PBEsol run on rhombohedral ScIn2CrO6 in No. 146, Sn_Cr, substituted fraction x = 1/4 (remark: doubtful: the moment doesn't fit the electron count, so bands are partly filled on this k-mesh) finished: total magnetic moment per cell = 9.034 μ_B, largest atomic spin magnetic moment = 2.506 μ_B